Calculated properties

According to HSE06 + SOC, In0.5Ga0.5Sb/In0.25Al0.625Ga0.125Sb on GaSb(001) has an electron barrier from the first layer into the second layer of 0.553 eV, a hole barrier from the first layer into the second layer of 0.329 eV, a computed energy gap of the first layer of 0.328 eV and a computed energy gap of the second layer of 1.21 eV.